DFT results

Task: estimate the an optimally tuned hybrid with spin-orbit coupling result for ZnMg<sub>4</sub>Se<sub>5</sub> (space group No. 156).
Answer: calculated band gap E<sub>g</sub> 3.76 eV

Task: estimate the r²SCANh result for Cu<sub>15</sub>LiP<sub>16</sub>N<sub>32</sub> (space group No. 82).
Answer: calculated band gap E<sub>g</sub> 3.00 eV

Task: estimate the HSE06 hybrid DFT result for Sm2MnRhO6 (space group P21/c) (remark: 4f levels left out).
Answer: calculated band gap E<sub>g</sub> 2.11 eV

Q: What does r2SCAN meta-GGA give for Cu8HfTi15O40 (space group P1)?
A: The calculated band gap E<sub>g</sub> is 0.95 eV.

Q: What does HSE06 hybrid DFT give for Bi<sub>2</sub>Ge<sub>2</sub>Se<sub>5</sub> (space group No. 164)?
A: The calculated band gap E<sub>g</sub> is 0.79 eV.

Task: estimate the r²SCAN+U result for V<sub>2</sub>Cu<sub>3</sub>Bi<sub>4</sub>O<sub>14</sub> (space group No. 2).
Answer: calculated band gap E<sub>g</sub> 2.08 eV

Task: estimate the HSE06 hybrid DFT result for SnPdF<sub>6</sub> (space group No. 148).
Answer: calculated band gap E<sub>g</sub> 4.19 eV

Q: What does HSE06 hybrid DFT give for HfTl<sub>2</sub>Te<sub>3</sub> (space group No. 11)?
A: The calculated band gap E<sub>g</sub> is 0.34 eV.

Task: estimate the HSE06 hybrid DFT result for BeSnP2 (space group I-42d).
Answer: calculated band gap E<sub>g</sub> 1.64 eV

Q: What does HSE06 hybrid DFT give for CuBi<sub>16</sub>Sr<sub>7</sub>O<sub>48</sub> (space group No. 12)?
A: The calculated band gap E<sub>g</sub> is 2.71 eV.

Q: What does r²SCAN+rVV10 give for Mg2Al2O5 (space group Ima2)?
A: The calculated band gap E<sub>g</sub> is 4.16 eV.

Measurements on Ge19Sb4I4 (phase not stated) find a band gap of 1.16 eV (298 K).
Q: What does HSEsol give for type-I clathrate Ge<sub>19</sub>Sb<sub>4</sub>I<sub>4</sub>?
A: The calculated band gap E<sub>g</sub> is 1.75 eV.